Formula, Space group, System, Functional, Remark, Result
"CoSi2(111) without adsorbates, its outer trilayer consisting of one Co plane between two Si planes", -, "surface Co atom (bonded to 7 Si, and to S of the adsorbate; 0.5 Å below the adsorbate-free surface's top heavy atom) beside intact adsorbed thiophene, coverage 0.91 per nm²", r²SCAN ΔSCF on r²SCAN+rVV10 geometries, "its lab check passed, but had no case like this", ΔBE(Co 2p3/2) vs. the substrate peak -0.06 eV; initial-state term of ΔE_B(Co 2p3/2) relative to the substrate line 0.02 eV; Co 2p3/2 final-state shift vs. the substrate line -0.08 eV
gaseous Fe(NO)2, -, name: dinitrosyliron, ωB97M-V//ωB97X-D3(BJ), "spin-contaminated; not a one-electron transition, so may not be a spectrum's first strong band", E(cation//cation) − E(cation//neutral) -1.48 eV
ZrF2Cl → ZrF2 + Cl (gas phase), -, -, r²SCAN-D4//ωB97X-D3(BJ), not checked against measurements; a ground state's spin is unsure, bond dissociation energy (BDE) at 0 K 5.38 eV
the reaction CH3NH* → CH2NH* + H* on N-terminated ε-TaN(10-11), -, -, RPBE//rev-vdW-DF2, -, forward activation barrier from the adsorbed reactant 1.13 eV
a-InZnO (In:Zn = 1:2), -, "O vacancy holding one H (charge 0; as H on metal; the missing O was bonded to 4 Zn; nearest metals Zn at 1.7 Å, Zn at 1.8 Å, Zn at 2.3 Å, Zn at 3.2 Å and Zn at 3.4 Å)", HSE06 on r²SCAN geometries, not checked against measurements; a learned potential made the glass; this form is never the stable one in HSE06, "standard deviation of the complete electron paramagnetic resonance line shape from hyperfine coupling to indium, gallium and hydrogen nuclei 594.8 mT; overall ESR hyperfine broadening from In, Ga and H nuclei (standard deviation σ, single dominant nucleus excluded) 5.0 mT; effective fraction of the ~160-atom cell over which the spin is delocalised (participation ratio) 0.033"
elementary reaction chain-C6* → CCCC* + C2* on CoAl(110) (Al/Co termination), -, chain-C6: a chain of bare carbon atoms, harmonic transition-state theory on RPBE//rev-vdW-DF2, "the barrier may be too low, as DFT didn't follow the whole path", log10 of the forward rate constant in s⁻¹ at 200 °C -6.0; log10 of the forward rate constant in s⁻¹ at 300 °C -3.0; log10 of the forward rate constant in s⁻¹ at 400 °C -0.9
Ti3B4, Immm, -, RPBE, not checked against measurements, areal ballistic conductance for transport normal to the (001) plane 0.404 ×10¹⁵ S/m²; areal ballistic conductance for transport normal to the (100) plane 0.712 ×10¹⁵ S/m²; areal ballistic conductance for transport normal to the (010) plane 0.417 ×10¹⁵ S/m²; areal ballistic conductance for transport normal to the (110) plane 0.611 ×10¹⁵ S/m²; areal ballistic conductance for transport normal to the (101) plane 0.702 ×10¹⁵ S/m²; areal ballistic conductance for transport normal to the (011) plane 0.420 ×10¹⁵ S/m²
an adlayer of NiCp on Ni/Si-terminated NiSi(010) (axes b < a < c), -, 1.16 nm² cell, r²SCAN+rVV10//rev-vdW-DF2, "not checked against measurements; a forced packing, past saturation", "average formation energy per adsorbate at a coverage of 4.3 nm⁻², relative to bulk Ni and gas-phase CH4 and H2 5.80 eV"
gaseous Si(CH2tBu)F3⁻, -, "doublet, anion of: trifluoro(neopentyl)silane", ωB97X-D3(BJ), the ion is at best metastable, Si Hirshfeld charge 0.19 e; Hirshfeld charge on the neopentyl ligand -0.30 e; lowest Hirshfeld (stockholder) charge at any one fluorine centre -0.31 e; max. Hirshfeld charge on one F atom -0.28 e; Hirshfeld N_α − N_β for the Si atom 0.66; Hirshfeld spin population on the neopentyl ligand 0.11
4H-carborundum, -, "interstitial Fe atom, net spin 3 μB at charge +1 and 2 μB at charge 0, in a metastable form at charge +1", DD-r²SCAN, -, configuration coordinate displacement ΔQ for the +1/0 transition 0.81 amu^½ Å; maximum atomic displacement between charge states +1 and 0 0.06 Å
the reaction cyclo[C(C)CCHCHCH]* → CCHCHCHCC* on Al/Ni-terminated NiAl(110), -, -, rev-vdW-DF2, this method missed its lab check, forward activation barrier from the adsorbed reactant 0.64 eV
amorphous SiO2 with 4.1 OH per nm², -, "reaction [C7H17NO2Si]H* + Hf(NMe2)4 → [C7H17NO2Si]Hf(NMe2)3* + HNMe2 (Hf(NMe2)4 = tetrakis(dimethylamido)hafnium) at a full inhibitor layer of (3-aminopropyl)triethoxysilane (bound by APTES + H* → SiC7H18NO2* + C2H6O; 1.4 per nm²), 1.45 nm² cell", optB88-vdW//r²SCAN+rVV10, not checked against measurements; a higher saddle may lie on the way; one patch of a glass that a learned potential made; the slab has a lower form, apparent barrier (transition state vs. separated reactants) -0.47 eV; energy barrier with respect to the adsorbed state 0.50 eV
(O2)_Se defect in isolated 1L 1T-SnSe2, -, -, r²SCAN+rVV10 + SOC, the same atoms are lower as another defect; such values missed their lab check, (0/+2) charge transition level above the VBM -0.13 eV; (0/+2) charge transition level below the CBM 1.21 eV; defect level ε(+2/0) with respect to the vacuum level -6.43 eV
Al(CH3)3I* dissociation into Al(CH3)2I* and CH3* on Cu(111), -, -, r²SCAN+rVV10//rev-vdW-DF2, the same calculation in rev-vdW-DF2 missed its lab check; an adsorbate has partly split, forward activation barrier from the adsorbed reactant 0.74 eV
the gas-phase dissociative electron attachment e⁻ + AuMe → Au⁻ + CH3, -, -, r²SCAN-D4//ωB97X-D3(BJ), not checked against measurements, minimum energy thermochemically required for the reaction at 0 K 0.44 eV
low-density a-InGaZnO4 (ρ = 5.24 g/cm³), -, "Zn atom (bonded to 5 O; to 4 O without the defect; 2.69 Å from the defect) at interstitial H (charge -1; as a hydroxyl; nearest metals Zn at 2.5 Å, In at 2.7 Å, Zn at 2.7 Å, Ga at 3.0 Å and Zn at 3.2 Å)", r²SCAN, "not checked against measurements; a learned potential made the glass; metals trap two of the electrons, and in HSE06 such forms are almost never as stable as charge +1; includes a lasting rearrangement of the glass; without the cell's charged background, about 0.2 eV higher per unit of positive charge; with the core hole its sign may differ", Zn 1s XPS binding energy shift (initial-state approximation) referenced to the mean of all Zn sites in the defect-free film 0.07 eV; initial-state ΔBE(Zn 1s) vs. the same atom without the defect -0.45 eV
wurtzite GaN co-doped with Be (16.7% of cation sites) and Ti (16.7% of cation sites), -, "stress-free, one quasi-random Ga32Be8Ti8N48 cell, single domain", HSE, not checked against measurements, "piezoelectric coefficient e33 1.14 C m⁻²; piezoelectric coefficient e31 -0.23 C m⁻²; piezoelectric coefficient e15 -0.08 C m⁻²; effective thin-film piezoelectric coefficient e31,f -0.63 C m⁻²"
amorphous Si3N4 with 4.3×10¹⁴ cm⁻² NH2 and 4.3×10¹⁴ cm⁻² NH, -, "reaction N-H* + Ru(EtCp)2 → N-Ru(EtCp)* + EtCpH (Ru(EtCp)2 = bis(ethylcyclopentadienyl)ruthenium) at a full inhibitor layer of acetic acid (bound by AcOH + NH2* → C2H3O2* + NH3; 4.3 per nm²), 1.16 nm² cell", r²SCAN+rVV10, a spectator ligand has slipped on or left its metal; one patch of a glass that a learned potential made; the slab has a lower form, transition-state Bader charge of the reacting N atom -1.96 e; transition-state Bader charge of the reacting H atom 0.14 e; transition-state Bader charge of the reacting Ru atom 0.79 e; transition-state Bader charge of the reacting C atom -0.13 e
gas-phase dissociation PhCOOH⁺ → C7H5O2⁺ (SMILES [O]C(=O)c1ccccc1) (rearranged) + H, -, parent molecule: benzoic acid, ωB97M-V//ωB97X-D3(BJ), not checked against measurements, energy of dissociation at 0 K 2.70 eV
dissociation of adsorbed Si2H6 into 2 adsorbed SiH3 on Si-terminated TiSi(210) (b < c < a setting), -, -, harmonic transition-state theory on rev-vdW-DF2, this method missed its lab check on barriers; an adsorbate has partly split, log10 of the forward rate constant in s⁻¹ at 200 °C 7.4; log10 of the forward rate constant in s⁻¹ at 300 °C 8.4; log10 of the forward rate constant in s⁻¹ at 400 °C 9.1
dissociation step SiFN(CH3)2(a) → N(CH3)2(a) + SiF(a) on the Si-terminated C49-TiSi2(021) slab (bulk cell with a < c < b), -, -, harmonic transition-state theory on optB88-vdW//rev-vdW-DF2, the same calculation in rev-vdW-DF2 missed its lab check on barriers, log10 of the forward rate constant in s⁻¹ at 200 °C 10.6; log10 of the forward rate constant in s⁻¹ at 300 °C 11.1; log10 of the forward rate constant in s⁻¹ at 400 °C 11.4; log10 of the backward rate constant in site⁻¹ s⁻¹ at 300 °C and unit coverages 8.0
Ge + Ta system (two neutral atoms in free space), -, "lowest electronic state found, relative to the separate atoms", scalar-relativistic PBE0, "not checked against measurements; lacks spin-orbit coupling, which matters here", interatomic potential energy U(r) at r = 1.6 Å 10.44 eV; interatomic potential energy U(r) at r = 1.8 Å 2.283 eV; interatomic potential energy U(r) at r = 2 Å -1.238 eV; interatomic potential energy U(r) at r = 2.2 Å -2.395 eV
the aqueous equilibrium [Ru(NH3)(H2O)5]²⁺ ⇌ [Ru(NH3)(OH)(H2O)4]⁺ + H⁺, -, -, PBE0-D3(BJ)/SMD//B3LYP-D4 with no outer waters and a literature proton hydration energy, the same calculation in ωB97M-V/SMD missed its lab check; the method's mean absolute error on like measurements is 4.1 log units, −log₁₀ K_a (T = 25 °C) 12.2
argutite (germanium oxide), -, "oxygen divacancy, charge 0, atom: Ge with 3 O at 1.87 to 1.96 Å, 1.3 Å from the defect", r²SCAN ΔSCF, such values missed their lab check, Ge 2p core-level shift (CLS) referenced to the ideal bulk crystal -0.86 eV; initial-state Ge 2p binding-energy shift with respect to the pristine crystal -0.15 eV; screening contribution to the Ge 2p binding-energy shift with respect to the pristine crystal -0.71 eV
hydroxyl-terminated α-Al2O3(0001) (15.3 μ-OH/nm²), -, "band of the O-H stretch of hydrogen-bonded OH bonded to two Al and Hf (2 modes per cell) at the reacting site before the step O-H* + O-HfCl3* → (O)2HfCl2* + HCl (earlier: HfCl4 binds at O-H and loses Cl as HCl), 1.4 nm² cell", r²SCAN+rVV10, not checked against measurements, IR intensity per cell from the dynamic dipole normal to the surface 8.7 km/mol
a-InGaO (In:Ga = 1:2), -, "Ga atom (bonded to 5 O; 2.33 Å from the defect) at interstitial H (charge -1; as a hydroxyl; nearest metals Ga at 2.3 Å, Ga at 2.6 Å, Ga at 2.7 Å, In at 2.8 Å and Ga at 3.1 Å)", LAK on r²SCAN geometries, "such values missed their lab check; a learned potential made the glass; metals trap two of the electrons, and in HSE06 such forms are almost never as stable as charge +1; includes a lasting rearrangement of the glass", ⁷¹Ga QCC (C_Q) 26.3 MHz
elemental silicon (Si), -, "In–vacancy pair, charge -2, spin 1/2, about C2h symmetry, nucleus: In with 6 Si at 2.81 to 2.83 Å, part of the defect, 2.83 Å from the atom with the most spin", r²SCAN on HSE06 geometries, the isotropic part lacks core polarization; in a test radical the isotropic part was over 25% off the all-electron value, A_iso(¹¹⁵In) -269 MHz; ¹¹⁵In dipolar hyperfine coupling T (A∥ = A_iso + 2T) 5.93 MHz
the gas-phase dissociative ionization e⁻ + SiCl(OMe) → Si(OMe) + Cl⁺ + 2 e⁻, -, -, CCSD(T)//ωB97X-D3(BJ), not checked against measurements, minimum energy thermochemically required for the reaction at 0 K 17.52 eV
the gas-phase reaction Al(N(CH3)2)F2 → AlHF2 + CH3NCH2, -, -, ωB97M-V//PBE0-D3(BJ), this method missed its lab check on main-group barriers; the saddle lies below the separated products, "ΔH‡(298 K), single step 163.9 kJ mol⁻¹"
Ge–O bond rupture in GeH3-OH on reaction with H3PO4 in aqueous medium, -, "3 further explicit waters, etchant at 1 mol/L, an alternative to the lowest path found, associative path", PBE0-D3(BJ)/SMD//B3LYP-D4, "this method missed its lab check; rough, as a constrained structure stands in for a saddle; a structure keeps a stray imaginary mode", activation free energy at 25 °C (largest rise from the reactants or any earlier minimum) 48.9 kJ mol⁻¹
gas-phase reaction CoCp(CO) + SiF(OH)(OSiH3)2 → CoH(OSiF(OSiH3)2)Cp(CO), -, second reactant: a molecular model of a silanol beside a fluoride; surface modeled: silica, r²SCAN-D4//ωB97X-D3(BJ), "not checked against measurements; a species has a lower, rearranged form", heat of reaction ΔH at 298 K -36.0 kJ mol⁻¹
a-GaZnO (Ga:Zn = 2:1), -, "13 non-hydroxyl O atoms (those within 4 Å of the defect) at interstitial H (charge -1; as a hydroxyl; nearest metals Ga at 2.4 Å, Ga at 2.4 Å, Ga at 2.5 Å, Ga at 2.5 Å and Ga at 2.6 Å)", r²SCAN, "not checked against measurements; a learned potential made the glass; metals trap two of the electrons, and in HSE06 such forms are almost never as stable as charge +1; without the cell's charged background, about 0.2 eV higher per unit of positive charge", average defect-induced change in the initial-state O 1s binding energy of the same atoms -0.18 eV